Computed values

formula & space group & system & functional & result & experimental value \\
\hline
RhPd2Pt2Zn5 & R-3m & no spin & DFT-r2SCAN & calculated density 12.41 g/cm³; cohesive energy 3.83 eV atom⁻¹; DOS(E_F) 0.323 per eV per atom & - \\
Ti2N2ICl & P21/m & - & rev-vdW-DF2 & calculated density 4.12 g/cm³ & - \\
Ru2LaAs2 & I4/mmm & - & DFT-r2SCAN & calculated density 8.55 g/cm³; E_hull (compound itself excluded from the hull) 8 meV per atom; cohesive energy 5.32 eV atom⁻¹; DOS(E_F) 0.47 per eV per atom & - \\
CoAg2Cl4 & I-42m & - & r2SCAN+U & calculated density 3.61 g/cm³; E_hull (compound itself excluded from the hull) 44 meV per atom & - \\
ZnAgKTe2 & Cmme & - & r2SCAN+rVV10 & calculated density 5.39 g/cm³; E_hull (compound itself excluded from the hull) 14 meV per atom; cohesive energy 2.80 eV atom⁻¹ & - \\
WKSbO6 & Cmc21 & - & DFT-r2SCAN & calculated density 5.81 g/cm³; E_hull (compound itself excluded from the hull) 64 meV per atom; cohesive energy 5.16 eV atom⁻¹ & WKSbO6 (pyrochlore-related, Fd-3m): density 5.4886 g/cm³ (powder, calculated from X-ray cell) \\
Fe2CoSiN4 & Pmn21 & - & DFT-r2SCAN & calculated density 4.95 g/cm³; E_hull (compound itself excluded from the hull) 76 meV per atom; cohesive energy 5.13 eV atom⁻¹ & - \\
alpha-quartz SiO2 & P3221 & - & DFT-r2SCAN & calculated density 2.63 g/cm³; E_hull (compound itself excluded from the hull) -390 meV per atom; cohesive energy 6.47 eV atom⁻¹ & density 2.65 g/cm³ (β-quartz (low-temperature, trigonal), 298 K), cohesive energy 1851 kJ/mol (quartz, 0 K) \\
CuLaS2 & P21/c & - & DFT-r2SCAN & calculated density 5.33 g/cm³; cohesive energy 5.13 eV atom⁻¹ & density 5.29 g/cm³ (monoclinic, single crystal, directly measured density) \\
Al2GaCoO6 & R3 & without spin polarization & r2SCAN+U & calculated density 5.27 g/cm³ & - \\
zinc phosphorus triselenide & R-3 & - & vdW-DF-cx & calculated density 4.95 g/cm³ & - \\
ZrSi2 & Fddd & - & DFT-PBE & calculated density 4.90 g/cm³; E_hull (compound itself excluded from the hull) 99 meV per atom; cohesive energy 5.67 eV atom⁻¹; DOS(E_F) 0.34 per eV per atom & ZrSi2 (Cmcm): density 4.9 g/cm³ (300 K) \\
cesium hexafluoroniobate(V) & Fm-3m & - & DFT-r2SCAN & calculated density 2.36 g/cm³; E_hull (compound itself excluded from the hull) 35 meV per atom; cohesive energy 4.94 eV atom⁻¹ & - \\
SrNi2Si2 & I4/mmm & - & DFT-r2SCAN & calculated density 5.19 g/cm³; E_hull (compound itself excluded from the hull) 23 meV per atom; cohesive energy 4.65 eV atom⁻¹; DOS(E_F) 0.57 per eV per atom & - \\
TcRuCl6 & P-31m & - & r2SCAN+rVV10 & calculated density 3.69 g/cm³; cohesive energy 3.58 eV atom⁻¹ & - \\
Sc2B3C5 & Amm2 & - & DFT-PBE & calculated density 3.35 g/cm³; cohesive energy 7.06 eV atom⁻¹; DOS(E_F) 0.20 per eV per atom & - \\
GaAuRb2Cl6 & Fm-3m & - & r2SCAN+rVV10 & calculated density 4.22 g/cm³; E_hull (compound itself excluded from the hull) 124 meV per atom; cohesive energy 3.14 eV atom⁻¹ & - \\
Ca2SiB2O7 & C2/c & - & DFT-r2SCAN & calculated density 3.32 g/cm³; E_hull (compound itself excluded from the hull) 29 meV per atom; cohesive energy 6.47 eV atom⁻¹ & - \\
La3Ba5As6 & P1 & without spin polarization & DFT-r2SCAN & calculated density 5.63 g/cm³; cohesive energy 4.27 eV atom⁻¹; DOS(E_F) 0.58 per eV per atom & - \\
AlSrLiAs2 & P2/m & - & DFT-r2SCAN & calculated density 3.95 g/cm³; E_hull (compound itself excluded from the hull) -47 meV per atom; cohesive energy 3.59 eV atom⁻¹ & - \\
Ta2Te3 & C2/m & - & rev-vdW-DF2 & calculated density 9.43 g/cm³; E_hull (compound itself excluded from the hull) -12 meV per atom; DOS(E_F) 0.46 per eV per atom & - \\
OsGdB2 & Pnma & - & DFT-r2SCAN & calculated density 12.13 g/cm³; cohesive energy 6.68 eV atom⁻¹; DOS(E_F) 0.40 per eV per atom & - \\
EuPO3 & P312 & - & r2SCAN+rVV10 & calculated density 4.93 g/cm³; cohesive energy 5.76 eV atom⁻¹ & - \\
Li2PdSb & F-43m & - & DFT-r2SCAN & calculated density 6.30 g/cm³; E_hull (compound itself excluded from the hull) -18 meV per atom; cohesive energy 3.15 eV atom⁻¹; DOS(E_F) 0.31 per eV per atom & - \\